formula, system, theory, remark, result
"Si(100)-(2×1), with one H on each dimer atom", "reaction Si-H* + InMe2(dmp) → Si-InMe(dmp)* + CH4 (ligand exchange on a hydrogen-ended surface; dmp = 3-dimethylaminopropyl), 1.18 nm² cell", HSE06-D3(BJ)//r²SCAN+rVV10, not checked against measurements; includes a rearrangement after desorption, overall energy barrier including desorption (largest rise from any state to a subsequent one) 1.29 eV
F migration (outward) at ZrSi2(021) (Si termination), "with c < a < b, 1.6 fluorine atoms per square nanometre, from its most favourable site no deeper than 2.58 Å to its most favourable site on the surface", rev-vdW-DF2, not checked against measurements, overall barrier height excluding zero-point energy 0.40 eV; zero-point energy (ZPE) contribution to the activation barrier -0.01 eV; pre-exp. factor (300 °C) 4.2e+12 s⁻¹
rutile GeO2(110) covered by 5.6 terminal F and 5.6 bridging F atoms per nm², "etch step *GeF2 + *O + HF(g) + HF(g) → *GeF2-F + *O-H + HF(g) (HF splitting its H-F bond over GeF2 and O, with a second HF as the proton's relay), initial Ge coordination: O at 1.84, O at 1.84, O at 1.86, O at 1.86, F at 1.92, F at 1.92 Å, lateral cell area 1.07 nm²", RPBE//r²SCAN+rVV10, not checked against measurements; other bonds change too; sensitive to the slab's thickness, "overall energy barrier (largest increase from any state to a subsequent one, including desorption) 2.61 eV"
penetration of atomic nitrogen into the silicon-terminated (112) surface of tetragonal-phase WSi2, "4.8 nitrogen adatoms per square nanometer (4 per cell), all left on the surface but the most weakly bound, which moves from its best surface site to its best buried site no deeper than 2.15 Å", r²SCAN+rVV10 on rescaled rev-vdW-DF2 geometries, not checked against measurements; the saddle leads to a state with a displaced host atom, overall barrier height excluding zero-point energy 2.05 eV
"hydroxylated anatase TiO2(001), with 4.7 terminal OH per nm²", "etch step *Ti + *OH + HCl(g) → *Ti-Cl + H2O(g) (HCl turning OH into H2O), 1.28 nm² surface cell", RPBE//r²SCAN+rVV10, not checked against measurements; a better way to the gas may need less, overall barrier including desorption (largest rise from any state to a later one) 1.72 eV
inward B diffusion at Cu(110), "B areal density 1.8 nm⁻², from the energetically preferred site in the top 2.15 Å to that 2.15–4.3 Å below the surface", r²SCAN+rVV10 on rescaled rev-vdW-DF2 geometries, not checked against measurements; a host atom moved far off its site, overall barrier height excluding zero-point energy 1.08 eV
inward diffusion of F at the Si-terminated IrSi(011) surface, "axes b < a < c, the most weakly bound atom of an adsorbed layer of 5.1 F atoms/nm² (4 per cell), with the others left on the surface, from its most stable site on the surface to that up to 2.15 Å deep", r²SCAN+rVV10 on rescaled rev-vdW-DF2 geometries, not checked against measurements; a lower route may have been missed, overall barrier height excluding zero-point energy 5.68 eV
hydroxylated m-HfO2(001) with 7.6 bridging OH per nm², "reaction O-H* + (O)2Zr(C5H5)(NMe2)* → (O)3Zr(C5H5)* + HNMe2 (later ligand exchange; following O-H* + ZrCp(NMe2)3 → O-Zr(C5H5)(NMe2)2* + HNMe2 and then O-H* + O-Zr(C5H5)(NMe2)2* → (O)2Zr(C5H5)(NMe2)* + HNMe2; the grafted Zr is bonded to three O of the surface), 1.06 nm² supercell", RPBE//r²SCAN+rVV10, "r2SCAN+rVV10 missed its lab check on barriers; a higher saddle may lie on the way; the path ends above the lowest product, and the step's own rise may be far lower", overall energy barrier including desorption (largest rise from any state to a subsequent one) 0.51 eV
α-AlF3(01-12) with one extra AlF3 formula unit, "ligand transfer F* + CCl4 → Cl* + CFCl3, which hands Cl to the added Al atom (originally bonded to 5 F), 1.92 nm² surface cell", HSE06-D3(BJ)//r²SCAN+rVV10, r2SCAN+rVV10 missed its lab check on barriers; a higher saddle may lie on the way; includes a rearrangement after desorption; the barrier may be largely the molecule's release from another site, overall barrier including desorption (largest rise from any state to a later one) 1.45 eV
O diffusion into the Si-terminated hexagonal MoSi2(10-11) surface, "5.6 oxygen adatoms per square nanometer (4 per cell), all left on the surface but the most weakly bound, which moves from its best surface site to its best buried site no deeper than 2.15 Å", RPBE on rescaled rev-vdW-DF2 geometries, not checked against measurements; the saddle leads to a state with a displaced host atom, overall barrier height excluding zero-point energy 2.15 eV
"GaP(001)-(2×2), H-covered", "reaction Ga(C2H5)3(g) + H* → Ga(C2H5)2* + C2H6(g) (exchange with a surface group; the molecule's C atom bonds to the surface group's H atom, and the rest of the molecule stays on the surface) at a surface P atom, 1 H atom per dimer, A_cell = 1.18 nm²", rev-vdW-DF2//r²SCAN+rVV10, not checked against measurements; includes a rearrangement after desorption, overall energy barrier including desorption (largest rise from any state to a later one) 0.79 eV
β-Si3N4(0001) with 6.0 NH2 and 6.0 NH per nm², "reaction Hf-N-H* + Si2Cl6 → Hf-N-Si(SiCl3)Cl2* + HCl (next cycle's ligand exchange; following N-H* + HfCl4 → N-HfCl3* + HCl and then N-HfCl3* + NH3 → N-HfCl2(NH2)* + HCl and then N-HfCl2(NH2)* + NH3 → N-HfCl(NH2)2* + HCl and then N-HfCl(NH2)2* + NH3 → N-Hf(NH2)3* + HCl; the grafted Hf is bonded to one N and two NH2 of the surface; SiCl3 = trichlorosilyl), 1.50 nm² cell", HSE06-D3(BJ)//r²SCAN+rVV10, "r2SCAN+rVV10 missed its lab check on barriers; a higher saddle may lie on the way; a lower path may exist; the path ends above the lowest product, and the step's own rise may be far lower", overall energy barrier including desorption (largest rise from any state to a later one) 1.23 eV
"hydroxylated m-ZrO2 ((-111)) with surface densities of 2.3 terminal OH, 2.3 bridging OH and 2.3 H2O per nm²", "reaction O-H* + Zr(NMe2)4 → O-Zr(NMe2)3* + HNMe2 (first ligand exchange), 1.33 nm² surface cell", rev-vdW-DF2//r²SCAN+rVV10, r2SCAN+rVV10 missed its lab check on barriers; a barrierless path may exist; a lower path may exist; includes a rearrangement after desorption; other bonds change too, overall energy barrier including desorption (largest rise from any state to a later one) 0.01 eV
(100) surface of LiF, "ligand transfer F* + In(CH3)3 → CH3* + InF(CH3)2, which hands CH3 to a top Li atom (originally bonded to 5 F), 1.18 nm² surface cell", rev-vdW-DF2//r²SCAN+rVV10, r2SCAN+rVV10 missed its lab check on barriers; a higher saddle may lie on the way; no saddle was found; the ligand ends on another atom, overall barrier including desorption (largest rise from any state to a later one) 2.80 eV
inward diffusion of O at the Pt(111) surface, "the most weakly bound atom of an adsorbed layer of 4.2 O atoms/nm² (2 per cell), with the others left on the surface, from its most stable site on the surface to that up to 2.15 Å deep", r²SCAN+rVV10 on rescaled rev-vdW-DF2 geometries, not checked against measurements, overall barrier height excluding zero-point energy 1.54 eV
outward boron transport at the (110)-oriented tungsten surface, "1.8 B atoms/nm², from the lowest-energy site at a depth of 2.15–4.3 Å to the lowest-energy site within 2.15 Å below the surface", rev-vdW-DF2, not checked against measurements, overall barrier height excluding zero-point energy 1.68 eV; zero-point energy (ZPE) contribution to the activation barrier -0.04 eV; pre-exp. factor (300 °C) 9.2e+12 s⁻¹
"Al2O3(1-102) (α phase, clean surface)", "etch step *Al + *OH + HCl(g) → *Al-Cl + H2O(g) (HCl turning OH into H2O; once the site has reacted with 1 HCl), 1.22 nm² surface cell", RPBE//r²SCAN+rVV10, not checked against measurements; a higher saddle may lie on the way; includes a rearrangement after desorption; the saddle covers only a later part of the step, "overall energy barrier (largest increase from any state to a subsequent one, including desorption) 0.88 eV"
"GaF3(01-12), fivefold site", "ligand transfer F* + B(CH3)3 → CH3* + BF(CH3)2, which hands CH3 to a top Ga atom (originally bonded to 5 F), 2.01 nm² surface cell", ωB97M-V//r²SCAN+rVV10, r2SCAN+rVV10 missed its lab check on barriers; a lower path may exist; a more strongly bound state lies off this path, overall barrier including desorption (largest rise from any state to a later one) 1.11 eV
inward N diffusion at Nb(110), "from the most stable adsorbed state of N to its most stable absorbed state at depth ≤ 2.15 Å, at 1.6 atoms/nm²", r²SCAN+rVV10 on rescaled rev-vdW-DF2 geometries, the same calculation in rev-vdW-DF2 missed its lab check, overall barrier height excluding zero-point energy 1.28 eV
indiffusion of atomic chlorine at the cobalt/silicon-terminated CoSi2(110) surface, "from the most stable adsorbed state of Cl to its most stable absorbed state at depth ≤ 2.15 Å, at 1.2 atoms/nm²", rev-vdW-DF2, not checked against measurements; a lower route may have been missed; the saddle leads to a state with a displaced host atom, overall barrier height excluding zero-point energy 6.27 eV; zero-point energy (ZPE) contribution to the activation barrier 0 eV; pre-exp. factor (300 °C) 1.4e+12 s⁻¹
C out-diffusion at the Si/Ti-terminated Ti5Si3(0001) surface, "2.1 C atoms/nm², from the lowest-energy site at a depth of 2.15–4.3 Å to the lowest-energy site within 2.15 Å below the surface", r²SCAN+rVV10 on rescaled rev-vdW-DF2 geometries, not checked against measurements; the slab may have a lower magnetic state, overall barrier height excluding zero-point energy 3.58 eV
inward transport of atomic sulfur at the silicon-terminated (111) facet of TiSi2 in the C54 structure, "a < b < c convention, 1.5 S nm⁻², incorporation from the most stable surface site into the most stable subsurface site at depth ≤ 2.15 Å", BEEF-vdW on rescaled rev-vdW-DF2 geometries, not checked against measurements; the clean surface is partly reconstructed; the saddle leads to a state with a displaced host atom, overall barrier height excluding zero-point energy 3.68 eV
"SrO-terminated tetragonal SrTiO3(001), hydroxylated with 3.3 μ2-OH (Sr–OH–Sr) and 3.3 lattice OH nm⁻²", "etch step *Sr + *OH + HBr(g) → *Sr-Br + H2O(g) (HBr turning OH into H2O, with its Br going to Sr), 1.21 nm² surface cell", r²SCAN+rVV10, "not checked against measurements; a higher saddle may lie on the way; no saddle was found; the surface is metastable, as it has a lower form", overall barrier including desorption (largest rise from any state to a later one) 0.62 eV
LaF3(0001), "ligand transfer F* + MoO2Cl2 → Cl* + MoO2FCl, which hands Cl to a top La atom (originally bonded to 9 F), 1.33 nm² cell", HSE06-D3(BJ)//r²SCAN+rVV10, r2SCAN+rVV10 missed its lab check on barriers; a higher saddle may lie on the way; a lower path may exist; a more strongly bound state lies off this path; other bonds change too, overall barrier including desorption (largest rise from any state to a later one) 1.38 eV